Relaxed structures from a DFT study of Si on C's site near the interface of SiO2 on 4H-SiC(1-100)

They can include metastable forms and reference structures, such as a clean host or a free molecule. Learned potentials proposed many of the starting structures, and made any amorphous part.

A periodic cell (C79H4O69Si113, charge +4), relaxed in r2SCAN:
265
Lattice="12.3112 0 0 0 10.0772 0 -0.1149 0.7693 25.09" pbc="T T T"
Si 7.621 5.133 0.131
Si 4.534 5.278 0.141
C 7.828 7.044 0.116
C 4.636 7.194 0.135
C 1.493 7.189 0.217
H 3.053 10.04 0.157
Si 10.744 5.105 0.291
Si 1.491 5.298 0.279
C 10.732 7.005 0.291
C 6.084 4.585 1.041
Si 6.098 2.699 1.119
Si 12.295 2.66 1.119
Si 3.035 2.796 1.093
C 9.157 4.542 1.107
C 12.304 4.55 1.147
Si 3.064 7.776 1.118
Si 6.151 7.8 1.075
C 6.183 9.666 1.146
Si 9.19 2.696 1.201
C 3.045 4.688 1.172
Si 9.215 7.816 1.217
Si 12.299 7.793 1.169
C 3.055 9.642 1.183
C 9.204 9.672 1.157
C 12.237 9.655 1.166
Si 1.504 0.207 2.019
Si 4.596 0.217 2.014
C 1.529 2.1 2.003
C 4.558 2.112 2.003
Si 7.668 0.206 2.08
Si 10.736 0.206 2.082
C 7.639 2.093 2.056
C 10.75 2.095 2.054
Si 6.118 5.226 2.856
Si 9.19 5.221 2.884
Si 12.278 5.216 2.914
Si 3.048 5.263 2.926
C 6.162 7.128 2.851
C 9.215 7.12 2.92
C 12.278 7.114 2.914
C 3.06 7.152 2.908
Si 1.483 2.723 3.77
Si 4.572 2.728 3.788
Si 7.687 2.724 3.801
Si 10.745 2.72 3.812
C 1.507 4.609 3.82
C 4.593 4.61 3.799
C 7.657 4.608 3.787
C 10.731 4.607 3.801
Si 1.511 7.765 3.803
Si 4.602 7.766 3.784
Si 7.672 7.759 3.809
Si 10.757 7.753 3.834
C 1.499 9.649 3.803
C 7.681 9.64 3.837
C 10.741 9.636 3.84
C 4.603 9.657 3.803
Si 3.042 0.178 4.697
Si 6.133 0.182 4.714
Si 9.214 0.195 4.734
Si 12.282 0.195 4.718
C 3.024 2.087 4.672
C 6.128 2.086 4.686
C 9.212 2.093 4.715
C 12.278 2.095 4.702
Si 4.593 5.242 5.566
Si 10.74 5.245 5.585
Si 1.465 5.268 5.583
Si 7.707 5.271 5.56
C 1.484 7.132 5.579
C 4.604 7.126 5.568
C 7.705 7.134 5.57
C 10.749 7.13 5.599
Si 2.79 2.836 6.372
Si 6.385 2.845 6.385
Si 9.261 2.724 6.49
Si 12.232 2.724 6.477
C 9.218 4.609 6.482
C 12.263 4.609 6.495
C 3.018 4.672 6.477
C 6.165 4.674 6.454
Si 3.032 7.7 6.469
Si 6.163 7.707 6.466
Si 9.224 7.761 6.496
Si 12.274 7.757 6.503
C 3.01 9.566 6.459
C 6.178 9.575 6.467
C 9.226 9.644 6.504
C 12.278 9.641 6.493
Si 4.581 2.049 7.34
C 1.427 2.083 7.37
C 7.744 2.085 7.374
C 10.754 2.095 7.412
Si 4.588 9.961 7.373
Si 1.499 10.255 7.38
Si 7.689 10.259 7.382
Si 10.756 10.274 7.41
Si 3.031 5.246 8.295
Si 9.223 5.246 8.273
Si 12.259 5.242 8.289
Si 6.158 5.253 8.253
C -0.033 7.133 8.287
C 3.062 7.122 8.276
C 6.157 7.124 8.255
C 9.219 7.136 8.27
Si 1.464 2.72 9.144
Si 7.708 2.728 9.147
C 7.671 4.604 9.117
Si 10.762 2.729 9.204
C 1.489 4.598 9.162
C 10.733 4.616 9.221
C 4.615 4.681 9.212
Si 4.628 7.684 9.19
Si 1.514 7.752 9.169
Si 7.689 7.758 9.169
Si 10.738 7.76 9.199
C 4.606 9.549 9.187
C 1.508 9.645 9.164
C 7.691 9.649 9.157
C 10.765 9.649 9.187
Si 4.619 2.878 9.433
C 3.042 2.046 9.934
C 6.157 2.068 10.006
C 9.214 2.088 10.05
Si 3.065 10.204 10.037
Si 6.143 10.243 10.027
C -0.012 2.106 10.131
Si -0.019 10.277 10.11
Si 9.232 10.279 10.075
Si 1.48 5.251 10.943
Si 7.66 5.251 10.873
C 1.525 7.138 10.944
C 7.688 7.144 10.948
Si 10.729 5.271 11.039
C 4.674 7.124 10.981
C 10.719 7.16 11.002
Si 4.658 5.269 11.078
Si 3.034 2.727 11.68
Si 6.081 2.696 11.803
Si 9.238 2.7 11.817
C 3.034 4.6 11.773
C 9.128 4.571 11.804
Si 3.105 7.708 11.812
Si -0.027 7.77 11.834
C 3.08 9.58 11.818
C 6.15 9.685 11.795
Si -0.021 2.773 11.947
C 6.221 4.56 11.893
C -0.041 4.66 11.944
Si 6.192 7.807 11.871
Si 9.188 7.82 11.901
C -0.014 9.634 11.898
C 9.233 9.699 11.857
C 4.52 2.094 12.624
C 1.591 2.042 12.691
C 7.641 2.108 12.688
C 10.741 2.088 12.75
Si 1.568 10.205 12.732
Si 4.599 10.272 12.693
Si 7.674 10.309 12.72
Si 10.773 10.288 12.832
O 8.719 4.927 13.181
O 3.273 6.936 13.259
O 12.243 7.11 13.327
Si 2.978 5.352 13.508
O 6.397 7.475 13.48
O 8.98 7.546 13.518
Si 7.172 4.475 13.576
Si 0.065 5.515 13.652
H 10.678 2.482 13.776
O 2.125 2.545 13.939
O 7.304 2.827 13.892
H 4.634 9.818 14.095
Si 3.775 2.779 14.183
O 1.549 5.241 14.222
O 1.741 9.703 14.246
O 7.621 9.695 14.22
O 4.007 4.404 14.341
Si 7.669 8.062 14.378
O 10.826 9.816 14.383
O 11.348 5.073 14.796
O 6.645 5.106 14.913
O 4.199 2.058 15.522
Si 1.758 8.979 15.706
O 2.791 7.722 15.764
Si 11.183 9.388 15.925
O 7.648 7.763 15.954
O 0.23 8.497 15.961
O 11.006 3.073 16.439
Si 11.31 4.663 16.373
Si 6.095 5.153 16.448
O 5.059 6.394 16.48
O 9.943 8.639 16.596
O 11.504 0.592 16.828
O 2.27 10.088 16.776
Si 3.975 7.512 16.873
Si 4.186 2.823 16.97
O 5.482 3.759 16.983
O 2.945 3.852 17.086
O 0.435 4.923 17.111
O 10.096 5.436 17.079
O 4.608 9.012 17.138
O 7.402 5.265 17.331
Si 8.506 8.321 17.263
Si 11.687 2.025 17.473
O 0.927 2.416 17.698
Si 1.515 3.923 17.823
Si 3.567 10.134 17.765
O 7.758 9.614 17.945
O 4.152 1.558 17.976
Si 8.801 5.521 18.045
O 3.232 7.082 18.252
O 8.688 7.13 18.38
O 11.024 2.158 18.935
O 8.917 4.354 19.181
O 3.15 9.576 19.229
O 1.776 4.339 19.36
Si 8.014 10.194 19.469
Si 3.31 7.999 19.588
O 9.593 9.784 19.58
O 7.886 1.767 19.758
O 4.793 7.769 20.185
Si 8.563 3.209 20.305
O 11.688 8.133 20.327
Si 11.278 2.151 20.533
O 2.082 7.581 20.529
O 7.028 9.3 20.462
Si 10.686 9.371 20.682
Si 1.188 4.325 20.858
O 0.194 3.065 21.038
Si 6.118 8.062 21.041
O 11.546 10.7 21.029
O 9.891 2.747 21.122
O 0.366 5.716 21.091
Si 0.59 7.319 21.069
O 6.941 6.665 21.219
O 7.758 4.128 21.428
O 2.441 4.135 21.917
O 9.686 8.97 21.905
Si 7.775 5.596 22.108
O 9.229 6.377 22.337
O 5.56 8.343 22.545
O 0.557 7.898 22.588
Si 9.364 7.856 22.962
O 2.949 8.926 23.092
Si 2.752 4.501 23.446
Si 1.412 8.793 23.598
Si 4.492 8.929 23.571
O 4.101 5.419 23.736
O 7.293 5.446 23.677
O 0.793 10.312 23.674
O 4.947 10.501 23.735
O 7.643 0.89 23.841
O 10.5 0.867 23.867
O 1.471 5.42 23.886
O 8.037 8.258 23.91
H 10.695 5.459 23.973
O 10.57 8.155 24.054
Si 6.166 1.127 24.52
Si 11.995 1.052 24.518
Si 9.073 1.217 24.552
O 2.871 3.267 24.552
O -0.095 2.67 24.738
O 5.963 2.733 24.739
O 9.076 2.834 24.792

A periodic cell (C79H4O69Si113, charge +2, net moment 2 μB), relaxed in HSE06:
265
Lattice="12.3112 0 0 0 10.0772 0 -0.1149 0.7693 25.09" pbc="T T T"
Si 7.629 5.173 0.176
Si 4.534 5.285 0.167
C 7.772 7.077 0.198
C 1.5 7.185 0.242
C 4.615 7.195 0.158
H 3.049 10.028 0.179
Si 10.757 5.149 0.34
Si 1.489 5.298 0.309
C 10.749 7.04 0.36
Si 6.173 7.773 1.046
Si 6.103 2.698 1.13
Si 12.297 2.653 1.142
Si 3.036 2.792 1.11
C 9.161 4.545 1.125
C 6.082 4.581 1.056
Si 3.066 7.763 1.122
Si 9.2 2.702 1.212
C -0.004 4.538 1.172
C 3.043 4.681 1.188
Si 9.223 7.76 1.19
Si 12.288 7.762 1.171
C 3.053 9.632 1.204
C 12.242 9.641 1.195
C 6.175 9.658 1.166
C 9.201 9.656 1.182
Si 1.503 0.193 2.03
Si 4.602 0.205 2.017
C 1.533 2.087 2.016
C 4.558 2.104 2.006
Si 7.675 0.189 2.08
Si 10.731 0.186 2.088
C 7.645 2.086 2.055
C 10.751 2.083 2.07
Si 6.12 5.224 2.861
Si 9.194 5.219 2.896
Si 12.283 5.208 2.93
Si 3.05 5.258 2.938
C 3.061 7.143 2.922
C 6.157 7.122 2.857
C 9.219 7.112 2.944
C 12.289 7.104 2.936
Si 1.485 2.714 3.769
Si 4.577 2.721 3.775
Si 7.693 2.716 3.787
Si 10.748 2.71 3.817
C 1.513 4.597 3.836
C 4.593 4.601 3.805
C 7.657 4.597 3.795
C 10.734 4.596 3.815
Si 7.679 7.742 3.795
Si 10.755 7.735 3.828
Si 1.512 7.752 3.807
Si 4.612 7.754 3.776
C 1.501 9.639 3.818
C 4.602 9.648 3.811
C 7.68 9.629 3.845
C 10.742 9.624 3.853
Si 3.046 0.162 4.695
Si 6.137 0.167 4.706
Si 9.214 0.18 4.729
Si 12.282 0.182 4.717
C 3.035 2.075 4.672
C 6.133 2.075 4.665
C 9.211 2.082 4.717
C 12.284 2.084 4.709
Si 4.595 5.24 5.56
Si 10.741 5.236 5.586
Si 1.465 5.263 5.587
Si 7.709 5.266 5.555
C 1.487 7.124 5.591
C 4.603 7.119 5.571
C 7.703 7.124 5.573
C 10.752 7.12 5.607
Si 2.779 2.847 6.329
Si 6.39 2.85 6.322
Si 9.254 2.715 6.48
Si 12.237 2.716 6.471
C 9.215 4.598 6.484
C 12.266 4.598 6.5
C 3.028 4.663 6.484
C 6.158 4.664 6.452
Si 3.035 7.688 6.469
Si 6.165 7.693 6.461
Si 9.223 7.75 6.491
Si 12.274 7.747 6.503
C 3.011 9.556 6.461
C 6.174 9.562 6.464
C 9.223 9.636 6.505
C 12.279 9.634 6.498
Si 4.591 2.03 7.331
C 1.459 2.074 7.369
C 7.709 2.074 7.365
C 10.754 2.085 7.411
Si 4.59 9.938 7.37
Si 1.504 10.24 7.377
Si 7.682 10.243 7.373
Si 10.755 10.262 7.405
Si 3.036 5.237 8.302
Si 6.148 5.24 8.252
Si 9.219 5.236 8.268
Si 12.259 5.233 8.288
C -0.035 7.124 8.289
C 3.061 7.113 8.278
C 6.153 7.113 8.253
C 9.215 7.127 8.268
Si 1.472 2.709 9.147
Si 7.688 2.718 9.142
C 7.665 4.595 9.107
C 7.684 9.641 9.15
Si 10.757 2.72 9.201
C 1.488 4.589 9.16
C 10.731 4.609 9.216
C 4.613 4.675 9.219
Si 1.513 7.744 9.164
Si 4.626 7.676 9.19
Si 7.683 7.75 9.162
Si 10.734 7.751 9.194
C 4.6 9.54 9.18
C 1.506 9.637 9.161
C 10.762 9.641 9.182
Si 4.602 2.857 9.39
C 3.037 2.042 9.944
C 6.14 2.063 9.999
C 9.205 2.082 10.032
Si 3.064 10.204 10.031
Si 6.133 10.242 10.014
C -0.013 2.099 10.121
Si -0.022 10.27 10.101
Si 9.225 10.275 10.06
Si 1.477 5.242 10.938
Si 7.655 5.24 10.862
C 1.521 7.13 10.938
C 7.682 7.138 10.942
Si 10.72 5.262 11.03
C 4.671 7.118 10.979
C 10.712 7.154 10.995
Si 4.655 5.256 11.061
Si 3.019 2.708 11.668
Si 6.082 2.68 11.784
Si 9.222 2.689 11.808
C 3.03 4.591 11.762
C 9.124 4.566 11.793
Si 3.103 7.702 11.802
Si -0.032 7.764 11.82
C 3.074 9.574 11.809
C 6.145 9.685 11.778
C 9.227 9.699 11.842
Si -0.018 2.758 11.944
C 6.217 4.55 11.877
C -0.047 4.652 11.936
Si 6.188 7.812 11.86
Si 9.179 7.823 11.886
C -0.015 9.628 11.89
C 4.512 2.092 12.61
C 1.6 2.046 12.685
C 7.628 2.118 12.664
C 10.739 2.086 12.726
Si 1.566 10.215 12.717
Si 4.594 10.276 12.673
Si 7.662 10.327 12.691
Si 10.767 10.29 12.811
O 8.709 4.943 13.146
O 3.265 6.925 13.244
O 12.233 7.101 13.312
Si 2.972 5.34 13.481
O 6.397 7.502 13.473
O 8.974 7.565 13.507
Si 7.175 4.456 13.552
Si 0.064 5.509 13.637
H 10.671 2.476 13.752
O 2.12 2.535 13.947
O 7.324 2.835 13.886
H 4.636 9.822 14.075
Si 3.761 2.782 14.161
O 1.546 5.241 14.202
O 1.741 9.707 14.233
O 7.619 9.721 14.196
O 3.996 4.406 14.328
Si 7.669 8.095 14.358
O 10.827 9.822 14.369
O 11.367 5.085 14.811
O 6.635 5.117 14.874
O 4.208 2.082 15.507
Si 1.768 8.996 15.691
O 2.798 7.739 15.757
O 7.663 7.816 15.94
Si 11.19 9.412 15.909
O 0.239 8.525 15.962
Si 11.334 4.679 16.385
Si 6.109 5.165 16.408
O 11.018 3.095 16.456
O 5.077 6.411 16.463
O 9.956 8.676 16.605
O 11.517 0.624 16.795
O 2.293 10.099 16.761
Si 4.206 2.836 16.95
Si 3.991 7.527 16.852
O 5.492 3.785 16.972
O 2.959 3.849 17.102
O 0.457 4.926 17.126
O 10.13 5.451 17.107
O 4.628 9.024 17.103
O 7.433 5.274 17.266
Si 8.513 8.353 17.259
Si 11.697 2.037 17.477
O 0.935 2.425 17.707
Si 3.597 10.145 17.739
Si 1.532 3.924 17.839
O 4.188 1.564 17.948
Si 8.803 5.533 18.029
O 7.778 9.638 17.967
O 3.259 7.103 18.233
O 8.681 7.142 18.352
O 11.038 2.143 18.936
O 8.88 4.366 19.165
O 3.191 9.592 19.204
O 1.8 4.333 19.373
Si 8.013 10.209 19.504
Si 3.334 8.015 19.572
O 9.583 9.792 19.629
O 7.883 1.788 19.788
O 4.81 7.771 20.168
Si 8.553 3.246 20.322
O 11.693 8.166 20.361
Si 11.277 2.166 20.537
O 2.081 7.615 20.48
O 7.007 9.319 20.471
Si 10.669 9.381 20.746
Si 1.199 4.341 20.87
O 0.194 3.088 21.024
O 11.527 0.649 21.054
O 9.9 2.793 21.102
O 0.393 5.741 21.065
Si 0.609 7.347 21.071
Si 6.111 8.073 21.067
O 6.935 6.683 21.25
O 7.778 4.179 21.444
O 2.434 4.147 21.942
O 9.676 8.977 21.951
Si 7.793 5.645 22.16
O 9.231 6.421 22.374
O 5.504 8.354 22.537
O 0.624 7.891 22.584
Si 9.372 7.892 23.066
O 2.941 8.971 23.128
Si 2.747 4.509 23.48
Si 1.411 8.792 23.638
Si 4.48 8.935 23.608
O 7.302 5.47 23.716
O 0.776 10.304 23.697
O 4.094 5.42 23.761
O 4.962 10.499 23.756
O 7.648 0.904 23.872
O 10.497 0.866 23.902
O 1.465 5.416 23.915
O 8.008 8.251 23.925
H 10.698 5.492 24.025
O 10.646 8.119 24.052
Si 11.987 1.036 24.558
Si 6.173 1.122 24.553
Si 9.074 1.207 24.597
O 2.867 3.267 24.567
O -0.092 2.654 24.767
O 5.96 2.728 24.754
O 9.091 2.828 24.812

A periodic cell (C79H4O69Si113, charge +2), relaxed in HSE06:
265
Lattice="12.3112 0 0 0 10.0772 0 -0.1149 0.7693 25.09" pbc="T T T"
Si 7.605 5.17 0.182
Si 4.512 5.284 0.174
C 7.749 7.074 0.201
C 1.478 7.184 0.245
C 4.594 7.194 0.161
H 3.035 10.028 0.184
Si 10.728 5.146 0.347
Si 1.466 5.295 0.312
C 10.724 7.038 0.366
Si 12.266 2.652 1.133
Si 3.009 2.789 1.117
C 9.131 4.542 1.139
C 6.06 4.58 1.065
Si 3.045 7.762 1.126
Si 6.152 7.772 1.05
Si 6.072 2.699 1.152
Si 9.163 2.701 1.24
C 12.28 4.537 1.17
C 3.021 4.679 1.192
Si 9.198 7.758 1.196
Si 12.264 7.761 1.174
C 3.03 9.632 1.209
C 12.213 9.639 1.193
C 6.15 9.656 1.177
C 9.17 9.654 1.194
Si 1.477 0.194 2.027
Si 4.579 0.203 2.028
C 1.496 2.086 1.999
C 4.533 2.103 2.026
Si 7.645 0.185 2.098
Si 10.705 0.185 2.092
C 7.599 2.084 2.104
C 10.721 2.081 2.073
Si 6.097 5.221 2.871
Si 9.172 5.217 2.906
Si 12.263 5.206 2.93
Si 3.028 5.255 2.944
C 3.045 7.141 2.926
C 6.141 7.119 2.862
C 12.27 7.103 2.937
C 9.198 7.11 2.951
Si 1.456 2.707 3.756
Si 4.528 2.72 3.8
Si 7.665 2.721 3.838
Si 10.725 2.709 3.82
C 1.489 4.596 3.831
C 4.574 4.599 3.814
C 7.632 4.595 3.814
C 10.712 4.594 3.816
Si 7.661 7.74 3.803
Si 10.739 7.733 3.83
Si 1.494 7.752 3.806
Si 4.596 7.75 3.781
C 1.479 9.636 3.813
C 4.583 9.645 3.82
C 7.657 9.631 3.86
C 10.721 9.622 3.854
C 2.974 2.075 4.639
Si 3.02 0.167 4.69
Si 6.111 0.155 4.729
Si 9.198 0.178 4.737
Si 12.264 0.182 4.713
C 9.188 2.08 4.734
C 12.253 2.082 4.701
C 6.056 2.069 4.771
Si 4.579 5.233 5.57
Si 10.737 5.234 5.587
Si 1.46 5.26 5.584
Si 7.706 5.264 5.568
C 1.479 7.122 5.587
C 4.604 7.115 5.576
C 7.699 7.12 5.582
C 10.746 7.119 5.608
Si 2.779 2.826 6.325
Si 6.42 2.863 6.421
Si 9.262 2.713 6.497
Si 12.225 2.709 6.467
C 9.213 4.597 6.491
C 12.257 4.597 6.495
C 3.009 4.667 6.473
C 6.152 4.663 6.475
Si 3.029 7.685 6.462
Si 6.166 7.69 6.467
Si 9.225 7.748 6.494
Si 12.273 7.747 6.497
C 3.006 9.55 6.457
C 6.177 9.555 6.478
C 9.221 9.633 6.51
C 12.273 9.631 6.493
Si 4.514 2.013 7.309
C 1.418 2.074 7.345
C 7.737 2.072 7.395
C 10.75 2.084 7.412
Si 4.588 9.926 7.362
Si 1.497 10.245 7.364
Si 7.689 10.242 7.382
Si 10.757 10.263 7.403
Si -0.039 5.232 8.278
Si 3.05 5.232 8.283
Si 9.239 5.237 8.273
Si 6.177 5.255 8.262
C -0.021 7.123 8.286
C 3.08 7.11 8.275
C 6.176 7.119 8.259
C 9.232 7.127 8.272
Si 1.494 2.709 9.103
C 1.507 4.588 9.148
C 7.691 4.596 9.118
Si 7.738 2.719 9.165
Si 10.785 2.719 9.197
C 10.751 4.608 9.217
C 4.644 4.68 9.208
Si 1.53 7.742 9.155
Si 4.647 7.674 9.185
Si 7.707 7.753 9.168
Si 10.753 7.751 9.193
C 4.628 9.537 9.174
C 1.523 9.636 9.151
C 7.708 9.642 9.157
C 10.779 9.641 9.181
Si 4.726 2.878 9.378
C 3.114 2.04 9.838
C 6.201 2.063 10.024
Si 3.09 10.195 10.004
Si 6.161 10.243 10.016
C 0.024 2.097 10.105
C 9.247 2.082 10.051
Si 0.001 10.268 10.093
Si 9.25 10.275 10.067
Si 1.501 5.24 10.921
Si 7.686 5.242 10.872
C 1.543 7.129 10.929
C 7.708 7.139 10.947
Si 10.745 5.262 11.028
C 4.698 7.118 10.974
C 10.734 7.153 10.996
Si 4.689 5.259 11.058
Si 3.08 2.714 11.612
C 3.061 4.591 11.738
Si 6.135 2.679 11.793
Si 9.259 2.69 11.826
C 9.155 4.566 11.802
Si 3.126 7.699 11.788
Si -0.008 7.76 11.816
C 3.102 9.575 11.79
C 6.173 9.685 11.779
C 9.252 9.7 11.848
Si 0.015 2.759 11.916
C 6.248 4.551 11.884
C -0.017 4.65 11.926
Si 6.214 7.813 11.86
Si 9.204 7.824 11.892
C 0.008 9.624 11.883
C 1.639 2.042 12.625
C 4.548 2.091 12.584
C 7.665 2.122 12.685
C 10.785 2.087 12.726
Si 1.593 10.212 12.694
Si 4.62 10.275 12.659
Si 7.69 10.33 12.7
Si 10.796 10.29 12.809
O 8.738 4.948 13.153
O 3.283 6.921 13.231
O -0.05 7.095 13.307
Si 2.995 5.335 13.464
O 6.416 7.502 13.474
O 8.995 7.566 13.512
Si 7.206 4.461 13.563
Si 0.09 5.503 13.631
H 10.734 2.476 13.753
O 2.153 2.544 13.877
O 7.357 2.843 13.909
Si 3.789 2.781 14.128
H 4.647 9.831 14.065
O 1.574 5.232 14.193
O 1.761 9.722 14.217
O 7.637 9.719 14.202
O 4.025 4.402 14.305
Si 7.687 8.092 14.362
O 10.843 9.826 14.368
O 11.392 5.079 14.804
O 6.663 5.133 14.879
O 4.2 2.081 15.485
O 2.81 7.748 15.74
Si 1.781 9.005 15.675
O 7.677 7.812 15.943
O 0.254 8.53 15.946
Si 11.203 9.414 15.907
Si 11.338 4.675 16.379
Si 6.115 5.172 16.406
O 11.028 3.09 16.451
O 5.077 6.413 16.457
O 9.968 8.679 16.604
O 2.302 10.107 16.746
O 11.531 0.622 16.797
Si 3.995 7.533 16.844
Si 4.205 2.839 16.928
O 5.492 3.784 16.944
O 2.958 3.85 17.09
O 0.456 4.927 17.13
O 10.121 5.441 17.087
O 4.634 9.028 17.097
O 7.422 5.281 17.289
Si 8.526 8.354 17.261
Si 11.702 2.036 17.479
O 0.939 2.427 17.714
Si 3.603 10.15 17.728
Si 1.536 3.926 17.839
O 4.195 1.569 17.929
Si 8.807 5.532 18.028
O 7.782 9.635 17.967
O 3.254 7.113 18.222
O 8.701 7.142 18.352
O 11.035 2.141 18.934
O 8.889 4.367 19.163
O 3.19 9.602 19.192
O 1.81 4.335 19.373
Si 8.007 10.211 19.504
Si 3.325 8.024 19.564
O 9.577 9.796 19.635
O 7.878 1.791 19.786
O 4.799 7.777 20.165
Si 8.549 3.25 20.321
O 11.682 8.169 20.362
Si 11.272 2.168 20.536
O 2.069 7.63 20.469
O 6.997 9.321 20.468
Si 10.661 9.384 20.753
Si 1.199 4.343 20.866
O 0.191 3.091 21.015
O 11.52 0.652 21.06
O 9.895 2.795 21.101
O 0.392 5.743 21.054
Si 0.601 7.35 21.066
Si 6.096 8.08 21.069
O 6.915 6.688 21.258
O 7.77 4.185 21.439
O 2.427 4.147 21.945
O 9.666 8.979 21.956
Si 7.778 5.647 22.162
O 9.215 6.425 22.374
O 5.482 8.37 22.536
O 0.613 7.886 22.583
Si 9.356 7.893 23.07
O 2.918 8.977 23.135
Si 2.734 4.507 23.486
Si 1.387 8.792 23.642
Si 4.457 8.94 23.612
O 7.288 5.467 23.72
O 0.739 10.299 23.695
O 4.079 5.42 23.766
O 4.933 10.505 23.769
O 7.615 0.897 23.878
O 10.457 0.871 23.909
O 1.448 5.411 23.918
O 7.991 8.249 23.929
H 10.656 5.487 24.032
O 10.63 8.116 24.058
Si 11.952 1.035 24.558
Si 6.146 1.122 24.566
Si 9.036 1.205 24.611
O 2.856 3.265 24.572
O 5.942 2.729 24.776
O 12.176 2.655 24.756
O 9.026 2.823 24.842
